First-principles data

Within WC, PtTi2 (Fm-3m) is found to have a V/N of 19 Å^3/atom. Within WC, InGaAl2O6 (R3) (at 7.5 GPa) is found to have a computed minimum vertical band gap of 3.421 eV.